r2SCAN+D3(BJ) run on Ga1 In1 Se2 (P6̄m2), neutral In on the Se site (site 1 of 4), 48-atom cell finished: average nearest-neighbor outward relaxation at the defect site = -0.150 Å, largest host-atom relaxation distance = 0.369 Å
r²SCAN run on Nb1 W3 (P4₂/mmc), neutral vacancy on the W sublattice (12-fold site), 32-atom cell finished: average nearest-neighbor outward relaxation at the defect site = 0.005 Å, largest host-atom relaxation distance = 0.035 Å
r²SCAN run on Ge7 Si6 Sn3 (Cm), neutral Si on the Ge site (site 1 of 7), 48-atom cell finished: average nearest-neighbor outward relaxation at the defect site = -0.038 Å, largest host-atom relaxation distance = 0.039 Å
PBEsol run on In2Al5Sb7 (I-4m2), neutral Al vacancy (site 3 of 3), 28-atom cell finished: average nearest-neighbor outward relaxation at the defect site = -0.395 Å, largest host-atom relaxation distance = 0.496 Å
r²SCAN run on Al3 Cu3 Ti2 (Pmmm), neutral Cu on the Ti site, 32-atom cell finished: average nearest-neighbor outward relaxation at the defect site = -0.038 Å, largest host-atom relaxation distance = 0.099 Å
r²SCAN run on Pt5 W1 (Cmmm), neutral vacancy on the Pt sublattice (site 2 of 3), 36-atom cell finished: average nearest-neighbor outward relaxation at the defect site = -0.056 Å, largest host-atom relaxation distance = 0.181 Å
r²SCAN run on Ga1 Ir2 Ti1 (P4/mmm), neutral Ga on the Ti site, 32-atom cell finished: average nearest-neighbor outward relaxation at the defect site = 0.005 Å, largest host-atom relaxation distance = 0.020 Å
r²SCAN run on Nb4AlC2P (P-6m2), neutral C-on-P antisite, 32-atom cell finished: average nearest-neighbor outward relaxation at the defect site = -0.127 Å, largest host-atom relaxation distance = 0.128 Å